Calculated properties

Calculations on a neutral boron vacancy (V_B) in Zn₂Mg₆BN [P4/mmm, No. 123] (40-atom cell, from the pure elements) with PBE yield a defect formation enthalpy ΔH_f of -1.6 eV.

With PBE, we obtain for a neutral carbon vacancy (V_C) in Zr₄C₃N [Pm3̄m, No. 221] (32-atom cell, from the pure elements) a defect formation enthalpy ΔH_f of 1.2 eV.